At the HSE06 level, a neutral In-on-P antisite (next to 4 In) in In6AlP2As5 (space group Cm) (42-atom cell, from the pure elements) (remark: doubtful: it includes the strain energy of another functional's geometry) shows a defect formation energy of 2.82 eV. At the HSE06 level, a neutral Zn vacancy (site 2 of 2) in TaIrZn2 (space group I-4m2) (32-atom cell, from the pure elements) (remark: doubtful: it includes the strain energy of another functional's geometry) shows a defect formation energy of 0.73 eV.